First-principles data

1. amorphous InGaZnO4 (cooled at 3 K/ps), O atom (bonded to 1 In and 2 Ga; to 2 In and 1 Ga without the defect; 2.89 Å from the defect) at an O vacancy (charge 0; the missing O was bonded to 1 Ga and 2 Zn; nearest metals Ga at 1.4 Å, Zn at 1.8 Å, Zn at 1.9 Å, Ga at 2.9 Å and Ga at 3.0 Å): r2SCAN (remark: such values missed their lab check; a learned potential made the glass; the sign means little, as η is near 1) oxygen-17 quadrupolar coupling C_Q -3.68 MHz, EFG asymmetry parameter η 0.95